DFT results

* ordered Hf0.5Ti0.5Fe5 (No. 12): GGA-PBEsol (remark: doubtful: it relaxed to a cell whose proportions differ from the given one's by over 8%) energy of mixing from TiFe5 and HfFe5 in the Cmmm structure 6.248 meV/atom, Poisson's ratio (Hill average) 0.318, longitudinal speed of sound in a polycrystal 5.856 km/s, transverse speed of sound in a polycrystal 3.024 km/s, elastic Debye temperature 442.1 K